K2ZrSiO5 (#194) was studied in G₀W₀@r2SCAN, where its calculated E_g,dir − E_g (G0W0, no excitonic effects) equals 0.00 eV.